First-principles data

When Rb2KNpO5 (Immm, no. 71) is calculated with r²SCAN shifted to the HSE06 gap with spin–orbit coupling, the threshold energy for direct absorption of 1 per micrometer is 2.89 eV, the calculated absorption edge offset above Eg is 0.17 eV, the threshold energy for direct absorption of 10 per micrometer is 4.15 eV, the coefficient of direct absorption for 589 nm light is 0.00 per μm and the theoretical maximum power conversion efficiency of a 0.5 μm thick solar cell from direct absorption is 5.3 %.

When C34H42Cl2N2 (P-1, no. 2) is calculated with r²SCAN+rVV10 shifted to the HSE06 gap, the threshold energy for direct absorption of 1 per micrometer is 4.75 eV, the calculated absorption edge offset above Eg is 0.05 eV, the threshold energy for direct absorption of 10 per micrometer is 4.89 eV, the coefficient of direct absorption for 589 nm light is 0.00 per μm and the theoretical maximum power conversion efficiency of a 0.5 μm thick solar cell from direct absorption is 0.0 %.

We ran r²SCAN shifted to the HSE06 gap on NaBiSi2O6 (C2/c, no. 15) and found that its threshold energy for direct absorption of 1 per micrometer is 5.14 eV, its calculated absorption edge offset above Eg is 0.03 eV, its threshold energy for direct absorption of 10 per micrometer is 5.60 eV, its coefficient of direct absorption for 589 nm light is 0.00 per μm and its theoretical maximum power conversion efficiency of a 0.5 μm thick solar cell from direct absorption is 0.0 %.

We ran r²SCAN shifted to the HSE06 gap on RbV2O6H (C2/c, no. 15) and found that its threshold energy for direct absorption of 1 per micrometer is 4.82 eV, its calculated absorption edge offset above Eg is 0.05 eV, its threshold energy for direct absorption of 10 per micrometer is 5.04 eV, its coefficient of direct absorption for 589 nm light is 0.00 per μm and its theoretical maximum power conversion efficiency of a 0.5 μm thick solar cell from direct absorption is 0.0 %.

When KTlBr4 (Pnna, no. 52) is calculated with r²SCAN+rVV10 shifted to the HSE06 gap, the threshold energy for direct absorption of 1 per micrometer is 2.83 eV, the calculated absorption edge offset above Eg is 0.03 eV, the threshold energy for direct absorption of 10 per micrometer is 3.30 eV, the coefficient of direct absorption for 589 nm light is 0.00 per μm and the theoretical maximum power conversion efficiency of a 0.5 μm thick solar cell from direct absorption is 6.6 %.

When RbCaCrCl6 (P-31c, no. 163) is calculated with r²SCAN+U+rVV10 shifted to the HSE06 gap, the threshold energy for direct absorption of 1 per micrometer is 4.36 eV, the calculated absorption edge offset above Eg is 0.02 eV, the threshold energy for direct absorption of 10 per micrometer is 5.05 eV, the coefficient of direct absorption for 589 nm light is 0.00 per μm and the theoretical maximum power conversion efficiency of a 0.5 μm thick solar cell from direct absorption is 0.0 %.

When BaAg2Se2 (I41/amd, no. 141) is calculated with r²SCAN+rVV10 shifted to the HSE06 gap, the threshold energy for direct absorption of 1 per micrometer is 2.91 eV, the calculated absorption edge offset above Eg is 0.11 eV, the threshold energy for direct absorption of 10 per micrometer is 3.38 eV, the coefficient of direct absorption for 589 nm light is 0.00 per μm and the theoretical maximum power conversion efficiency of a 0.5 μm thick solar cell from direct absorption is 5.3 %.

When KTi(SO4)2·H2O (P21/m, no. 11) is calculated with r²SCAN+U shifted to the HSE06 gap, the threshold energy for direct absorption of 1 per micrometer is 5.21 eV, the calculated absorption edge offset above Eg is 2.03 eV, the threshold energy for direct absorption of 10 per micrometer is 5.56 eV, the coefficient of direct absorption for 589 nm light is 0.00 per μm and the theoretical maximum power conversion efficiency of a 0.5 μm thick solar cell from direct absorption is 0.5 %.

When NaInP2O7 (P21/c, no. 14) is calculated with r²SCAN shifted to the HSE06 gap, the threshold energy for direct absorption of 1 per micrometer is 6.79 eV, the calculated absorption edge offset above Eg is 0.84 eV, the threshold energy for direct absorption of 10 per micrometer is 7.58 eV, the coefficient of direct absorption for 589 nm light is 0.00 per μm and the theoretical maximum power conversion efficiency of a 0.5 μm thick solar cell from direct absorption is 0.0 %.

When Cs2Ag2GeS4 (Fddd, no. 70) is calculated with r²SCAN+rVV10 shifted to the HSE06 gap, the threshold energy for direct absorption of 1 per micrometer is 3.58 eV, the calculated absorption edge offset above Eg is 0.50 eV, the threshold energy for direct absorption of 10 per micrometer is 3.92 eV, the coefficient of direct absorption for 589 nm light is 0.00 per μm and the theoretical maximum power conversion efficiency of a 0.5 μm thick solar cell from direct absorption is 0.9 %.

When HgZrTeO6 (P-31c, no. 163) is calculated with r²SCAN shifted to the HSE06 gap, the threshold energy for direct absorption of 1 per micrometer is 3.65 eV, the calculated absorption edge offset above Eg is 0.76 eV, the threshold energy for direct absorption of 10 per micrometer is 4.37 eV, the coefficient of direct absorption for 589 nm light is 0.00 per μm and the theoretical maximum power conversion efficiency of a 0.5 μm thick solar cell from direct absorption is 0.6 %.

We ran r²SCAN shifted to the HSE06 gap on Sr2HfO4 (P42/ncm) and found that its threshold energy for direct absorption of 1 per micrometer is 5.86 eV, its calculated absorption edge offset above Eg is 0.45 eV, its threshold energy for direct absorption of 10 per micrometer is 6.33 eV, its coefficient of direct absorption for 589 nm light is 0.00 per μm and its theoretical maximum power conversion efficiency of a 0.5 μm thick solar cell from direct absorption is 0.0 %.